[r²SCAN] Sr2PbO4 (space group P2_1/m): mean distance between the lead site and the 4 closest atoms = 2.072 Å
[r²SCAN] MgPb2HgTe4 (space group Pm): mean distance between the lead site and the 4 closest atoms = 3.241 Å